Computed values

Compound & Symmetry & Case & Theory & Theoretical band gap [eV] & experimental value \\
\hline
Hg$_2$SnS$_3$ & P$\bar{3}$m1 & - & HSE & 0.00 & - \\
NiPt & R$\bar{3}$m & ferromagnetic & GGA-PBE & 0.00 & Pt0.5Ni0.5 (alloy, disordered fcc, Fm-3m): band gap 0 eV (a metal, no gap) \\